crystal & symmetry & system & method & theoretical maximum gap around the Fermi energy [eV] & theoretical gap between the highest occupied and lowest unoccupied levels [eV] & net spin magnetic moment per cell [μ_B] & maximum site-projected spin moment [μ_B] \\
\hline
stannite CdCu$_2$SiTe$_4$ & I$\bar{4}$2m, no. 121 & Cr replacing Cu (Cr$_{\mathrm{Cu}}$), substitution level 1/8 & DD-RSH-CAM & 0.982 & 0.982 & 5 & 4.282 \\